Formula	Theory	Remark	Young's modulus [GPa]	Average bond length d_avg [angstrom]	E_form [eV/atom]	Pressure (p) [GPa]
a-SiC:H (39 at.% Si, 40 at.% C and 21 at.% H, mass density 2.234 g cm⁻³)	r2SCAN+rVV10	a learned potential made the glass	165.580	1.924	0.115	-7.286